Computed values

According to binary-encounter-Bethe (BEB) theory on G0W0 levels//ωB97X-D3(BJ), gaseous Te(OH)(OEt) (name: ethoxo(hydroxo)tellurium) (remark: not checked against measurements) has an ionization rate constant Kiz for Maxwellian electrons at Te = 2 eV of 6.5e-16 m³/s, an ionization rate constant Kiz for Maxwellian electrons at Te = 3 eV of 4.1e-15 m³/s, an ionization rate constant Kiz for Maxwellian electrons at Te = 5 eV of 2.3e-14 m³/s and an ionization rate constant Kiz for Maxwellian electrons at Te = 10 eV of 1.1e-13 m³/s.

According to HISS, a C dangling bond (backed by three C, a C on a Si site of the top layer) with added Br near the interface of SiO2 on the polar faces of 4H-SiC (model 4) (1.1 Å from the SiO₂/4H-SiC(0001) Si-face interface (interface 1), on the 4H-SiC side) (remark: one site in one model; the site was built around H, so may be tight; a lower structure may be missing; its depth differs with its charge; not checked against measurements) has a passivation energy E_pass vs. Br₂ molecules at EF = Ev + Eg/2 of 4H-SiC (exothermic if negative) of -0.41 eV and a ΔE_pass for HBr → 1/2 H₂ passivation (exothermic < 0), EF at midgap of 4H-SiC of 0.16 eV.